Q: What does r2SCAN-D4//ωB97X-D3(BJ) give for the gas-phase dissociative ionization e⁻ + Ir(acac)(cod) → Ir(cod)⁺ + acac + 2 e⁻ (acac: acetylacetonato, cod: 1,5-cyclooctadiene) (remark: not checked against measurements)?
A: The thermochemical threshold energy at 0 K is 10.96 eV.

Q: What does PBE0-D3(BJ)//ωB97X-D3(BJ) give for the gas-phase dissociative ionization e⁻ + SiHEt → SiEt⁺ + H + 2 e⁻ (remark: not checked against measurements)?
A: The thermochemical threshold energy at 0 K is 9.90 eV.

Task: estimate the CCSD(T)//ωB97X-D3(BJ) result for the gas-phase dissociative electron attachment e⁻ + NEtMe2 → (CH3)2NCHCH3 + H⁻ (parent molecule: ethyldimethylamine) (remark: not checked against measurements).
Answer: thermochemical threshold energy at 0 K 3.18 eV

Q: What does ωB97M-V//ωB97X-D3(BJ) give for the gas-phase dissociative ionization e⁻ + AlH2(NHMe) → AlH(NHMe) + H⁺ + 2 e⁻ (remark: not checked against measurements)?
A: The thermochemical threshold energy at 0 K is 17.18 eV.

Task: estimate the CCSD(T)//ωB97X-D3(BJ) result for the electron-induced heterolytic cleavage SiOCl(OH) → SiCl(OH)⁺ + O⁻ in the gas phase (remark: not checked against measurements).
Answer: thermochemical threshold energy at 0 K 13.59 eV

Task: estimate the r2SCAN-D4//ωB97X-D3(BJ) result for the gas-phase ion-pair formation e⁻ + SnH3(vinyl) → SnH2(vinyl)⁺ + H⁻ + e⁻ (remark: not checked against measurements).
Answer: thermochemical threshold energy at 0 K 9.48 eV

Q: What does B2GP-PLYP-D3(BJ)//ωB97X-D3(BJ) give for the EI fragmentation HfF2(OH) + e⁻ → [OH]⁺ + HfF2 + 2e⁻ (gas phase) (remark: not checked against measurements; the spin-orbit correction may lower a closed shell slightly too much)?
A: The thermochemical threshold energy at 0 K is 18.50 eV.

Task: estimate the ωB97M-V//ωB97X-D3(BJ) result for the gas-phase EI fragmentation pathway CH3CF3 + e⁻ → CF3CH2 + H⁺ + 2e⁻ (parent molecule: 1,1,1-trifluoroethane).
Answer: thermochemical threshold energy at 0 K 17.95 eV

Task: estimate the B2GP-PLYP-D3(BJ)//ωB97X-D3(BJ) result for the gas-phase dissociative electron attachment e⁻ + Si(CH2tBu)Cl3 → Si(CH2tBu)Cl2⁻ + Cl (remark: not checked against measurements).
Answer: thermochemical threshold energy at 0 K 2.53 eV

Task: estimate the r2SCAN-D4//ωB97X-D3(BJ) result for the EI fragmentation RuCl2(OH) + e⁻ → [OH]⁺ + RuCl2 + 2e⁻ (gas phase) (remark: not checked against measurements; a ground state's spin is unsure).
Answer: thermochemical threshold energy at 0 K 15.76 eV

Task: estimate the CCSD(T)//ωB97X-D3(BJ) result for the gas-phase dissociative ionization e⁻ + InMe(nBu) → In(nBu) + CH3⁺ + 2 e⁻ (remark: not checked against measurements).
Answer: thermochemical threshold energy at 0 K 10.89 eV

Q: What does B2GP-PLYP-D3(BJ)//ωB97X-D3(BJ) give for the gas-phase ion-pair formation e⁻ + NiCl2(NHMe2) → NiCl2⁻ + HNMe2⁺ + e⁻ (remark: not checked against measurements)?
A: The thermochemical threshold energy at 0 K is 6.25 eV.

Q: What does PBE0-D3(BJ)//ωB97X-D3(BJ) give for the gas-phase ion-pair formation e⁻ + NbO(OMe) → NbO⁺ + OCH3⁻ + e⁻ (remark: not checked against measurements)?
A: The thermochemical threshold energy at 0 K is 9.86 eV.

Q: What does ωB97M-V//ωB97X-D3(BJ) give for the gas-phase ion-pair formation e⁻ + Ir(EtCp)2 → Ir(EtCp)⁺ + EtCp⁻ + e⁻ (remark: not checked against measurements)?
A: The thermochemical threshold energy at 0 K is 9.16 eV.

Task: estimate the r2SCAN-D4//ωB97X-D3(BJ) result for the electron-induced heterolytic cleavage SiHFBrI → SiHFBr⁺ + I⁻ in the gas phase (remark: not checked against measurements).
Answer: thermochemical threshold energy at 0 K 8.18 eV

Q: What does PBE0-D3(BJ)//ωB97X-D3(BJ) give for the gas-phase dissociative ionization e⁻ + NMe3 → CH2NMe2 + H⁺ + 2 e⁻ (parent molecule: trimethylamine)?
A: The thermochemical threshold energy at 0 K is 17.36 eV.